the LiLu₂Ru (100) surface (space group Fm-3m) (another cut) was studied in r2SCAN+rVV10, where its surface energy γ equals 1.63 J m-2.

zinc phosphorus trisulfide (space group C2/m) was studied in DFT-HSE06, where its computed direct gap Eg^dir equals 3.58 eV.

a crystal of BP with silicon doping of 10^18.54 per cm³, thermally annealed at 700 °C following 1100 °C growth at anion share 0 under hydrogen at 10^−1 bar was studied in our DFT code (r2SCAN) (remark: in holes, at the solubility limit), where its log10 of the doping limit per cubic centimeter equals 19.48.

Within DFT-r2SCAN, the (111) surface of HfMoGe (space group Pnma) is found to have a surface energy γ of 2.31 J m-2.

Within DFT-r2SCAN, a neutral vacant Mg site in ringwoodite (magnesium orthosilicate) is found to have a change in net spin moment caused by a single vacancy of 2 Bohr magnetons.

InAlS₂ (space group C2/c) was studied in r2SCAN+rVV10, where its formation energy equals -0.95 eV per atom.

Within DFT-r2SCAN, Rh₆AuGe₃As (space group P-6m2) is found to have a density of 11.15 g/cc, a cohesive energy (E_coh) of 5.02 eV per atom and a density of states at the Fermi level of 0.361 per eV per atom.

RbBa₃(N₃)Te₃ (space group P2₁/m) was studied in DFT-r2SCAN, where its average volume per atom equals 34.6 Å³ per atom.

TlGaF₆ (space group P312) was studied in optB86b-vdW, where its average volume per atom equals 13.3 Å³ per atom.

the BaNi₂As₂ (113) surface (space group P4/mmm) was studied in DFT-r2SCAN, where its surface energy γ equals 0.71 J m-2.

Cs₂Li₃InO₄ (space group Ibam) was studied in DFT-r2SCAN, where its average volume per atom equals 16.1 Å³ per atom.

Within VASP (PBEsol with hybrid band edges), GaP, doped with 10^16.75 cm⁻³ Zn, grown at 850 °C with anion share 0.3 and 10^−1 bar of hydrogen, annealed at 550 °C (remark: an upper limit) is found to have a log₁₀ of the concentration of compensating charges in cm⁻³ of 12.

Within DFT-r2SCAN, MgZn₂N₂ (space group Pmma) is found to have a density of 5.15 g/cc and a cohesive energy (E_coh) of 3.15 eV per atom.

Within DFT-r2SCAN, CaZrN₂ (space group R-3m) is found to have a computed E_gap of 0.83 eV.

Within DFT-HSE06, BaBeS₂ (space group P2₁/c) is found to have a computed direct gap Eg^dir of 3.61 eV.

The (001) surface of MgNbN2 (space group I41/amd) was studied in DFT-r2SCAN, where its H₂ dissociation barrier starting from the gas-phase molecule at the r2SCAN level equals 0.39 eV, its kinetic barrier to dissociation of surface-bound H₂ with the r2SCAN meta-GGA equals 0.50 eV, its transition-state (TS) energy for H₂ splitting at the r2SCAN level equals 0.39 eV, its molecular H₂ adsorption energy (DFT, r2SCAN) equals -0.10 eV and its E_ads(dissociated H₂, adjacent fragments, r2SCAN) equals -0.11 eV.